First-principles data

4H-silicon carbide (#186), vanadium-on-Si substitution complexed with a Cl-on-C substitution, 4H polytype, charge +2, spin 1, on the quasi-cubic site of C and the quasi-cubic site of Si, about C3v symmetry, nucleus: Si with 4 C at 1.89 to 1.96 Å, 4.37 Å from the atom with the most spin
functional: HSE06
remark: the isotropic part lacks core polarization
isotropic HFCC of ²⁹Si: 2.34 MHz
axial spin-dipolar term b of the ²⁹Si A-tensor (A∥ = a_iso + 2b): 0.26 MHz